Computed values

rev-vdW-DF2//r2SCAN+rVV10 predicts that the reaction Hf(OiPr)4 → Hf(OiPr)3* + OiPr* (Hf(OiPr)4 = tetraisopropoxohafnium) on bare cubic-phase TaN(100) with a distortion (surface cell area 1.54 nm²) (remark: not checked against measurements; a structure isn't fully relaxed; its electronic state is in doubt; the ideal slab's distortion is peculiar to this cell) has a reaction energy from the separated reactants to the adsorbed products of -3.22 eV.
optB88-vdW//r2SCAN+rVV10 predicts that the reaction [C2H3O2]* + CoCp(CO)2 → [C2H3O2]Co(C5H5)(CO)* + CO (CoCp(CO)2 = dicarbonyl(cyclopentadienyl)cobalt) at a full inhibitor layer of acetic acid (bound by AcOH → C2H3O2* + ½ H2; 6.7 per nm²) on clean (111) surface of copper (surface cell area 1.48 nm²) (remark: not checked against measurements) has a reaction energy from the separated reactants to the adsorbed products of 0.96 eV and a reaction energy between isolated reactants and isolated products of 1.15 eV.
optB88-vdW//r2SCAN+rVV10 predicts that the reaction MoCl5 → MoCl4* + Cl* at a full inhibitor layer of trimethoxy(propyl)silane (bound by Si(nPr)(OMe)3 + H* → SiC5H13O2* + CH4O; 2.5 per nm²) on amorphous HfO2 with 6.7 OH per 100 Å² of surface (surface cell area 1.19 nm²) (remark: not checked against measurements; a product has no bond to the surface, and might desorb; a surface atom is drawn up, over an unknown barrier; one patch of a glass that a learned potential made) has a reaction energy from the separated reactants to the adsorbed products of -2.22 eV.
ωB97M-V//r2SCAN+rVV10 gives the reaction O-[C5H10F3Si]* + Ru(EtCp)2 → O-Ru(EtCp)* + [C5H10F3Si]EtCp (Ru(EtCp)2 = bis(ethylcyclopentadienyl)ruthenium) at a full inhibitor layer of (dimethylamino)dimethyl(3,3,3-trifluoropropyl)silane (bound by SiMe2(C2H4CF3)(NMe2) + H* → SiC5H10F3* + C2H7N; 2.1 per nm²), less one molecule per cell, on amorphous SiO2 with 4.1 OH per 100 Å² of surface (surface cell area 1.45 nm²) (remark: not checked against measurements; one patch of a glass that a learned potential made; the slab has a lower form) a reaction energy from the separated reactants to the adsorbed products of 2.11 eV.
rev-vdW-DF2//r2SCAN+rVV10 predicts that the reaction Ru(PhEt)(Et-chd·H)* + H2 → RuH(PhEt)* + Et-chd·H2 on β-Si3N4(0001) with 6.0 OH and 6.0 NH per nm², carrying the product of O-H* + Ru(PhEt)(Et-chd) → O-Ru(PhEt)(Et-chd·H)* (surface cell area 1.50 nm²) (remark: not checked against measurements; the slab has a lower form) has a reaction energy from the separated reactants to the adsorbed products of 0.77 eV, a reaction energy between isolated reactants and isolated products of 0.65 eV and an energy of desorption of the volatile product of -0.12 eV.
rev-vdW-DF2//r2SCAN+rVV10 predicts that the reaction [C5H4N]* + Mo(cht)(CO)3 → [C5H4N]Mo(cht)(CO)2* + CO (Mo(cht)(CO)3 = tricarbonyl(cycloheptatriene)molybdenum) at a full inhibitor layer of pyridine (bound by pyridine → C5H4N* + ½ H2; 4.7 per nm²) on clean (110) surface of tungsten (surface cell area 1.48 nm²) (remark: not checked against measurements; a spectator ligand has slipped on or left its metal) has a reaction energy from the separated reactants to the adsorbed products of 1.89 eV and a reaction energy between isolated reactants and isolated products of 2.04 eV.
rev-vdW-DF2//r2SCAN+rVV10 gives the reaction Ru(tmm)(CO)3 → Ru(tmm)(CO)2* + CO (Ru(tmm)(CO)3 = tricarbonyl(trimethylenemethane)ruthenium) at a full inhibitor layer of bis(dimethylamino)dimethylsilane (bound by SiMe2(NMe2)2 + H* → SiC4H12N* + C2H7N; 2.0 per nm²), less one molecule per cell, on amorphous MoO3 with 4.1 OH per nm² (a model of molybdenum's native oxide) (1.46 nm² cell) (remark: not checked against measurements; one patch of a glass that a learned potential made) a reaction energy from the separated reactants to the adsorbed products of 0.58 eV and a reaction energy between isolated reactants and isolated products of 0.74 eV.
r2SCAN+rVV10 predicts that the reaction MoH(C5H5)2* + H2 → MoH2(C5H5)2* + H* (with that H on an atom that held the fragment) on TiN(111), with a full layer of O in the places of the next N, and H on one O in three, carrying the product of O-H* + MoCp2H2 → O-MoH(C5H5)2* + H2 (0.93 nm² cell) (remark: not checked against measurements; a product has no bond to the surface, and might desorb; other bonds change too; the precursor's own reaction is doubtful; the reference surface relaxed to a lower form) has an adsorbed-product state energy with respect to the isolated reactants (with annealing of the surface) of -1.77 eV.
RPBE//r2SCAN+rVV10 gives the reaction O-H* + Ru(acac)3 → O-Ru(acac)2* + Hacac (Ru(acac)3 = tris(acetylacetonato)ruthenium) on disordered RuO2 layer on Ru(0001), with 3.8 OH per nm² (a model of ruthenium's native oxide) (surface cell area 1.57 nm²) (remark: not checked against measurements; its electronic state is in doubt; one patch of a glass that a learned potential made) a reaction energy from the separated reactants to the adsorbed products of 1.41 eV, a reaction energy between isolated reactants and isolated products of 1.16 eV, a reaction energy from the separated reactants to the separated products, with the surface annealed of 0.25 eV and an energy of desorption of the volatile product of -0.26 eV.
rev-vdW-DF2//r2SCAN+rVV10 predicts that the reaction C8H17S* + H2 → OctSH + H* at a full inhibitor layer of 1-octanethiol (bound by OctSH → C8H17S* + ½ H2; 5.7 per nm²) on clean (0001) surface of ruthenium (surface cell area 1.57 nm²) (remark: r2SCAN+rVV10 missed its lab check on layers' densities and losses) has a reaction energy from the separated reactants to the adsorbed products of 0.64 eV, a reaction energy between isolated reactants and isolated products of 2.68 eV and an energy of desorption of the volatile product of 2.04 eV.
HSE06-D3(BJ)//r2SCAN+rVV10 gives the reaction [C6H6N]* + Ru(EtCp)2 → EtCp* + [C6H6N]Ru(EtCp) (Ru(EtCp)2 = bis(ethylcyclopentadienyl)ruthenium) at a full inhibitor layer of aniline (bound by aniline + OH* → C6H6N* + H2O; 3.6 per nm²), less one molecule per cell, on wz-CoO(0001) with 5.7 bridging OH nm⁻², as a model of the native oxide on cobalt (surface cell area 1.40 nm²) (remark: not checked against measurements) a reaction energy between isolated reactants and isolated products of 2.96 eV.
r2SCAN+rVV10 gives the reaction O-H* + Ru(EtCp)2 → O-Ru(EtCp)* + EtCpH (Ru(EtCp)2 = bis(ethylcyclopentadienyl)ruthenium) at a full inhibitor layer of 3-hexyne (bound by hexyne + H* → C6H11*; 2.7 per nm²), less one molecule per cell, on a-WO3 with 4.1 OH/nm² (W native oxide model) (surface cell area 1.46 nm²) (remark: not checked against measurements; one patch of a glass that a learned potential made) a reaction energy from the separated reactants to the adsorbed products of 0.90 eV.
r2SCAN+rVV10 gives the reaction MoF6 → MoF4* + F* + F* at a full inhibitor layer of aniline (bound by aniline → C6H6N* + ½ H2; 2.6 per nm²), less one molecule per cell, on clean (110) surface of molybdenum (surface cell area 1.54 nm²) (remark: not checked against measurements) a reaction energy from the separated reactants to the adsorbed products of -4.56 eV.
r2SCAN+rVV10 predicts that the reaction Si-H* + Ge2H6 → Si-GeH2(GeH3)* + H2 on H-terminated Si(110) (one H per top-layer Si atom) (surface cell area 1.25 nm²) (remark: not checked against measurements) has a reaction energy from the separated reactants to the adsorbed products of -0.33 eV, a reaction energy between isolated reactants and isolated products of -0.29 eV and an energy of desorption of the volatile product of 0.04 eV.
r2SCAN+rVV10 gives the reaction [C4H9S]* + Ru(tmm)(CO)3 → [C4H9S]Ru(tmm)(CO)2* + CO (Ru(tmm)(CO)3 = tricarbonyl(trimethylenemethane)ruthenium) at a full inhibitor layer of butanethiol (bound by BuSH → C4H9S* + H*; 2.5 per nm²) on clean (100) surface of TiC (surface cell area 1.21 nm²) (remark: not checked against measurements) a reaction energy from the separated reactants to the adsorbed products of -0.51 eV and a reaction energy between isolated reactants and isolated products of 0.26 eV.
rev-vdW-DF2//r2SCAN+rVV10 predicts that the reaction O-H* + GaCl3 → O-GaCl2* + HCl at a full inhibitor layer of aniline (bound by aniline + OH* → C6H6N* + H2O; 4.5 per nm²) on amorphous Al2O3 with 7.2 OH per 100 Å² of surface (surface cell area 1.11 nm²) (remark: not checked against measurements; one patch of a glass that a learned potential made; the slab has a lower form) has a reaction energy from the separated reactants to the adsorbed products of 0.30 eV and a reaction energy between isolated reactants and isolated products of -0.16 eV.